Computed values

crystal; symmetry; system; functional; remark; result
bare Ir(111) slab; -; "W atom (in F4W; bonded to 4 F, and to Ir of the surface) of the adsorbed product of the step WF5* → WF4* + F* (earlier: WF6 dissociates at its bond to F), adsorbed at an areal density of 0.98/nm²"; r²SCAN ΔSCF on r²SCAN+rVV10 geometries; "its lab check passed, but had no case like this; its calibration, in a metal, may not carry over; the product may have lower forms; less sure for a transition metal in a compound"; core-level W 4f7/2 binding energy (from the Fermi level, calibrated to one measured line) 34.25 eV
amorphous HfO₂ surface bearing 6.7 OH groups per nm²; -; "reaction O-H* + Hf(NMe2)4 → O-Hf(NMe2)3* + HNMe2 (Hf(NMe2)4 = tetrakis(dimethylamido)hafnium) at a full inhibitor layer of CF3COOH (bound by CF3COOH + OH* → C2O2F3* + H2O; 4.2 per nm²), less one molecule per cell,, 1.19 nm² surface unit cell"; rev-vdW-DF2//r²SCAN+rVV10; "not checked against measurements; from a constrained structure, not a true saddle; one patch of a glass that a learned potential made"; "transition-state energy (relative to the separated reactants) -0.06 eV; activation barrier (from the adsorbed state) 0.65 eV; shift of the transition-state energy by the inhibitor (inhibited less uninhibited surface, each at its best site) 1.61 eV"
bare Ru(0001); -; band of the in-plane vibration of H bonded to three Ru (2 modes per cell) at the reacting site before the step Br* + H* → HBr (earlier: HBr dissociates at a bond to H), 1.0 nm² cell; r²SCAN+rVV10; such values missed their lab check in r2SCAN+rVV10; "harmonic wavenumber of the band's lowest mode 788 cm-1; harmonic wavenumber of the band's highest mode 815 cm-1"
Mo(321) with adsorbed C₂H₆; -; -; rev-vdW-DF2; this method missed its lab check; "adsorption energy (negative if bound) -0.38 eV; formation energy (against CH4(g) and H2(g)) 0.34 eV"
the reaction AlH(CH3)2Br* + TiBr3* → Al(CH3)2Br* + TiHBr3* on Al-terminated γ-TiAl(110); -; -; harmonic transition-state theory on optB88-vdW//rev-vdW-DF2; "the same calculation in rev-vdW-DF2 missed its lab check on barriers; close to its periodic image, so may depend on the cell's size; the barrier may be far too high, as the path may not begin at the reactant's lowest pose; only an estimate, as no saddle converged"; log10 of the backward rate constant in s⁻¹ (300 °C, per site at unit coverages) 4.5
amorphous ternary oxide containing indium and gallium in a mole ratio of 1 to 1; -; "In atom (with a share of the trapped electrons; neighbours O at 2.12, 2.14 and 2.16 Å; H at 2.11 Å; nearest metal In at 2.83 Å; 2.11 Å from the defect) at an O vacancy holding one H (charge -1; as H on metal; the missing O was bonded to 2 In and 1 Ga; nearest metals Ga at 1.7 Å, In at 2.3 Å, In at 2.4 Å, Ga at 3.1 Å and In at 3.2 Å)"; r²SCAN; "a learned potential made the glass; metals trap two of the electrons, and in HSE06 such forms are almost never as stable as charge +1"; gain of s electrons in the atom's sphere (relative to the same atom without the defect) 0.14
α-cristobalite SiO₂(101) at a single-silanol coverage of 4.9 groups/nm²; -; "etch step (*O)SiF3 + PF3(g) → *OPF2 + SiF4(g) (PF3 breaking the last Si-O back bond; once the site has reacted with 2 HF), 1.63 nm² supercell"; r²SCAN+rVV10; not checked against measurements; reaction energy (from the separated reactants to the separated products) 0.06 eV
Si2ON2; Cmc21; P on N's site; DD-RSH-CAM; -; "distance from the P atom to its nearest neighbour, Si (charge -2) 2.09 Å; displacement of the P atom from the lattice site (charge -2) 2.27 Å"
amorphous ternary oxide containing gallium and zinc in a mole ratio of 5 to 1; -; "Ga atom (bonded to 4 O; to 5 O without the defect; 2.84 Å from the defect) at an O vacancy (charge +2; the missing O was bonded to 3 Ga; nearest metals Ga at 2.3 Å, Ga at 2.3 Å, Ga at 2.6 Å, Ga at 2.8 Å and Ga at 3.5 Å)"; HSE06 on r²SCAN geometries; "such values missed their lab check; a learned potential made the glass"; quadrupole coupling C_Q of ⁷¹Ga 18.6 MHz
low-density amorphous InGaZnO₄ (5.24 g/cm³); -; "O atom (bonded to 1 In, 1 Ga and 1 Zn; to 2 In, 1 Ga and 1 Zn without the defect; 3.65 Å from the defect) at an O vacancy holding two H (charge 0; as two H on metals; the missing O was bonded to 2 Ga and 1 Zn; nearest metals Ga at 1.9 Å, Zn at 2.1 Å, Ga at 2.2 Å, In at 3.4 Å and Ga at 3.7 Å)"; LAK on r²SCAN geometries; "such values missed their lab check; a learned potential made the glass"; quadrupole coupling C_Q of ¹⁷O 3.28 MHz
amorphous Si3N4 with 4.3 NH2 and 4.3 NH per nm²; -; "reaction N-H* + Hf(OiPr)4 → N-Hf(OiPr)3* + iPrOH (Hf(OiPr)4 = tetraisopropoxohafnium) at a full inhibitor layer of acetylacetone (enol) (bound by Hacac + NH2* → C5H7O2* + NH3; 3.4 per nm²), 1.16 nm² cell"; r²SCAN+rVV10; "not checked against measurements; from a constrained structure, not a true saddle; its edge-sharing tetrahedra may be unusually reactive; one patch of a glass that a learned potential made; the slab has a lower form"; "transition-state energy (relative to the separated reactants) 4.01 eV; shift of the transition-state energy by the inhibitor (inhibited less uninhibited surface, each at its best site) 5.20 eV"
gas-phase dissociative ionization e⁻ + Cu(vtms) → Cu + SiMe3(vinyl)⁺ + 2 e⁻; -; vtms: vinyltrimethylsilane; CCSD(T)//ωB97X-D3(BJ); not checked against measurements; thermochemical threshold energy at 0 K 9.85 eV
Al; Fm-3m; under a constant hydrostatic tension of 2 GPa, in tension along [111], other stresses relaxed, stress and strain counted from the hydrostatic state; PBEsol; "not checked against measurements; in r2SCAN an instability sets in before the peak"; "ideal tensile strength (first peak of the true stress) 9.85 GPa; engineering tensile strain at the peak stress 27.5 %"
Pt in place of one Al atom 2.1 Å below the Al/Ru-terminated RuAl(110) surface; -; -; RPBE on rescaled rev-vdW-DF2 geometries; the same calculation in rev-vdW-DF2 missed its lab check on pure metals; "substitution energy (Pt taken from solid Pt, Al returned to solid Al) 1.61 eV; segregation energy (from the like site 4.2 Å deep, negative if this site is favored) -0.06 eV"
CH₂CCHC(CH₂)O* → CH₂CCHCCH₂* + O* step on the Si-terminated PtSi(011) slab (axes b < a < c); -; -; rev-vdW-DF2; "not checked against measurements; the surface itself rearranges"; reaction energy (each species adsorbed separately) 0.40 eV
PF₂* on Si-terminated Mo₃Si(110); -; -; rev-vdW-DF2; -; "shortest bond from adsorbate P to surface Mo 2.44 Å; shortest bond from adsorbate P to surface Si 2.66 Å; F-P bond length within the adsorbate 1.63 Å"
tetragonal (P42/nmc) HfO2 with Sn on 6.25% of the cation sites; -; clamped to the polar phase's (111) plane at -2% biaxial strain, in its own lowest orientation, one quasi-random Hf30Sn2O64 cell; r²SCAN+rVV10; "not checked against measurements; the tetragonal cell is distorted, and is tetragonal only on average"; mean optical permittivity 4.62
wurtzite BeO; P63mc; F on O's site next to interstitial H, in its lowest form at each charge; HSE06; "the pair may not be bound; not checked against measurements"; "lowest principal value of the elastic dipole (positive if it expands the crystal) (charge +2, Fermi level at the valence band top) 4.8 eV; middle principal value of the elastic dipole (positive if it expands the crystal) (charge +2, Fermi level at the valence band top) 6.8 eV; highest principal value of the elastic dipole (positive if it expands the crystal) (charge +2, Fermi level at the valence band top) 20.7 eV"
clean Si(001)-2×1, strained by +1.5% in its plane; -; reaction N (adatom) + Si (top layer) → N (top layer) + Si (adatom) (incorporation of an adatom), 2.44 nm² cell; r²SCAN+rVV10; "not checked against measurements; a bare dimer is flat rather than buckled in some state; on this stretched face a flat dimer may be lower"; incorporation energy (negative if favourable) -0.10 eV
amorphous indium gallium zinc oxide with an atomic ratio of In:Ga:Zn = 5:1:6; -; "Zn atom (neighbours O at 1.88, 1.93, 1.98 and 2.07 Å; nearest metal Zn at 2.74 Å; 4.34 Å from the defect) at interstitial H (charge 0; as H on metal; nearest metals Zn at 1.7 Å, Zn at 2.0 Å, Zn at 2.5 Å, In at 2.6 Å and Zn at 3.0 Å)"; HSE06 on r²SCAN geometries; "a learned potential made the glass; the structure isn't a minimum in HSE06; this form is never the stable one in HSE06"; "net s spin on the atom (in its PAW sphere) -0.002 electrons; net p spin on the atom (in its PAW sphere) 0.004 electrons; net d spin on the atom (in its PAW sphere) 0.012 electrons"
HfIr3; Pm-3m; -; r²SCAN + spin-orbit coupling; not checked against measurements; squared Drude plasma energy 29.2 eV²
clean (100) surface of TiN; -; "reaction [C2H3O2]* + Hf(NMe2)4 → NMe2* + [C2H3O2]Hf(NMe2)3* (Hf(NMe2)4 = tetrakis(dimethylamido)hafnium) at a full inhibitor layer of acetic acid (bound by AcOH → C2H3O2* + ½ H2; 5.6 per nm²), A = 1.78 nm², P = 10 Pa"; transition-state theory on rev-vdW-DF2//r²SCAN+rVV10; "not checked against measurements; from a constrained structure, not a true saddle; its electronic state is in doubt; with estimated vibrations"; log10 of the rate constant of the reaction from the adsorbed state in s⁻¹ (250 °C) -25.6
amorphous indium gallium zinc oxide with an atomic ratio of In:Ga:Zn = 3:2:1; -; "In atom (neighbours O at 2.05, 2.08, 2.14, 2.22, 2.28 and 2.34 Å; nearest metal Zn at 3.06 Å; 8.39 Å from the defect) at interstitial H (charge 0; as H on metal; nearest metals Ga at 1.8 Å, In at 2.0 Å, Zn at 2.4 Å, In at 2.5 Å and Ga at 2.8 Å)"; HSE06 on r²SCAN geometries; "a learned potential made the glass; the structure isn't a minimum in HSE06; this form is never the stable one in HSE06"; "net s spin on the atom (in its PAW sphere) -0.004 electrons; net p spin on the atom (in its PAW sphere) -0.002 electrons; net d spin on the atom (in its PAW sphere) 0.002 electrons"
*CH₃C(O)CHCCH₂ → *CH₃CCHCCH₂ + *O on the Al/Sc-terminated Al₃Sc(111) facet; -; -; optB88-vdW//rev-vdW-DF2; not checked against measurements; reaction energy (each species adsorbed separately) -1.53 eV